Calculated properties

With PBEsol on HSE06 geometries, we obtain for As on Si's site next to As on Si's site in alpha-quartz SiO2 (P3221) (charge +1, spin 1/2, about C1 symmetry, nucleus: O with 2 As at 1.68 to 2.00 Å, 2.0 Å from the atom with the most spin) (remark: this charge is never the stable one) an isotropic hyperfine interaction with the oxygen-17 nucleus of -131 MHz, a ¹⁷O dipolar hyperfine coupling T (A∥ = a_iso + 2T) of -39.7 MHz, a ¹⁷O CQ of -7.92 MHz and a net unpaired spin inside the atomic Voronoi polyhedron of 0.251 electrons.